Q: What does LDA give for a (1 1 0)-oriented surface of RhNiCu₄ [P4/mmm, No. 123] (film 7.3 angstroms in thickness) (remark: doubtful: it includes the strain energy of another functional's geometry)?
A: The surface energy is 2.31 J/m².

Task: estimate the LDA result for a neutral missing Bi atom in La₂AgBi [P4/mmm, No. 123] (32-atom host supercell, chemical potentials taken from the elemental phases) (remark: doubtful: it includes the strain energy of another functional's geometry).
Answer: formation energy 2.91 eV

Task: estimate the MACE-MPA-0 (machine-learned potential) result for SrMgIrO₆ [P312, No. 149].
Answer: formation energy -1.68 eV per atom

Task: estimate the r²SCAN result for neutral antisite Nb on the Ge sublattice in NbGeAs [P4/nmm, No. 129] (24-atom host supercell).
Answer: density of states within about 0.4 eV of the Fermi level 0.325 states/eV per atom

Q: What does LDA give for a 2D slab of Hf₃TiS₅Se₃ [Cm, No. 8] (2-layer slab)?
A: The hole mass (harmonic mean over directions) is 0.201 m_e.

Q: What does GGA-PBEsol give for a (11-20)-oriented surface of BaPd₂Ge [P6₃/mmc, No. 194] (film 10.9 angstroms in thickness)?
A: The work function is 3.33 eV.

Q: What does PET-OMAD-S (machine-learned potential) give for an Y atom occupying a Ti lattice site (8-fold site) in hexagonal Ti₅Si₃ (1 in every 20 substituted)?
A: The substitution energy is 2.18 eV.

Q: What does GGA-PBEsol give for LaPt4Zn2Al [R-3m]?
A: The formation energy is -0.80 eV per atom.

Task: estimate the LDA result for a (1 1 0)-oriented surface of AgAsO₃ [C2/m, No. 12] (film 8.2 angstroms in thickness).
Answer: ionization potential 6.25 eV

Task: estimate the TASK result for a (0 0 1)-oriented surface of In₂GaAlSe₆ [C2/c, No. 15] (film 10.5 angstroms in thickness).
Answer: calculated smallest direct gap 2.479 eV

Task: estimate the PET-OMat-S (machine-learned potential) result for a (1 0 0)-oriented surface of GdCr₂Si₂ [I4/mmm, No. 139] (film 5.7 angstroms in thickness).
Answer: surface energy 2.11 J/m²

Task: estimate the r²SCAN result for a Pb atom occupying a Hf lattice site (site 1 of 2) in Hf₂TaNb₃N₆ [P3m1, No. 156] (1 in every 8 substituted).
Answer: lattice constant a 3.029 Å, lattice constant c 16.78 Å, mean distance from the doped site to its 6 nearest neighbours 2.416 Å and change in volume per atom 1.530 %